DFT results

When NiCuAl2 (R3m) is calculated with DFT-HSE06, the lowest zone-center optical phonon frequency (negative if imaginary) is 104.7 cm⁻¹.

When SrMgO4 (C2) is calculated with PET-MAD-S 1.6 (machine-learned potential), the lowest zone-center optical phonon frequency (negative if imaginary) is 148.3 cm⁻¹, the directionally averaged lattice thermal conductivity κ_L at 300 K is 3.683 W/(m·K) and the isotopically pure lattice thermal conductivity κ_pure at 300 K, averaged over x, y and z is 3.691 W/(m·K).

We ran DFT-PBEsol on SrCaPd2Ga2 (P-3m1) (on the lattice of SrCaAu2Ga2) and found that its lowest zone-center optical phonon frequency (negative if imaginary) is 58.37 cm⁻¹.

We ran DFT-r2SCAN on FePtAgNi5 (P4/mmm) and found that its lowest zone-center optical phonon frequency (negative if imaginary) is 105.0 cm⁻¹.

When AgGaTe2 (R3m) is calculated with PET-OMat-S (machine-learned potential), the lowest zone-center optical phonon frequency (negative if imaginary) is 28.64 cm⁻¹.

When Ti2Ag (I4/mmm) (-0.5% [001] uniaxial strain) is calculated with DFT-HSE06, the lowest zone-center optical phonon frequency (negative if imaginary) is 130.3 cm⁻¹.

When GaAlP2 (P3m1) ([1-100], [0001] shear strain component = +3.6%) is calculated with DFT-PBEsol, the lowest zone-center optical phonon frequency (negative if imaginary) is 85.97 cm⁻¹, the directionally averaged lattice thermal conductivity κ_L at 300 K is 47.97 W/(m·K), the κ_L (⊥ c, 300 K) is 51.69 W/(m·K), the c-axis κ_lat at 300 K is 40.52 W/(m·K) and the isotopically pure lattice thermal conductivity κ_pure at 300 K, averaged over x, y and z is 49.03 W/(m·K).

When PdNiO2 (R-3m) is calculated with DFT-PBEsol, the lowest zone-center optical phonon frequency (negative if imaginary) is 148.6 cm⁻¹.

When RuRh2Pt (I-4m2) is calculated with DFT-HSE06, the lowest zone-center optical phonon frequency (negative if imaginary) is 152.4 cm⁻¹.

When V2Fe (P-3m1) (pressurized to 2.5 GPa) is calculated with HSEsol, the lowest zone-center optical phonon frequency (negative if imaginary) is 271.6 cm⁻¹.

We ran rVV10 on HfZrPtSe6 (P3m1) and found that its lowest zone-center optical phonon frequency (negative if imaginary) is 20.45 cm⁻¹.

When wurtzite SiC (+1% [11-20] uniaxial strain) is calculated with DFT-r2SCAN, the lowest zone-center optical phonon frequency (negative if imaginary) is 270.6 cm⁻¹, the directionally averaged lattice thermal conductivity κ_L at 300 K is 438.5 W/(m·K), the κ_L (⊥ c, 300 K) is 461.1 W/(m·K), the c-axis κ_lat at 300 K is 393.2 W/(m·K) and the isotopically pure lattice thermal conductivity κ_pure at 300 K, averaged over x, y and z is 492.0 W/(m·K). In the lab, SiC (6H, P63mc) shows a thermal conductivity of 4.9 W/(cm K) (293 K, doping 1e17 cm-3). In the lab, unstrained SiC (4H, P63mc) shows a thermal conductivity of 345 W/(m K) (single crystal, along c, 300 K, semi-insulating). In the lab, unstrained SiC (6H, P63mc) shows a thermal conductivity of 490 W/(m K) (single crystal, in the basal plane, 300 K, high purity).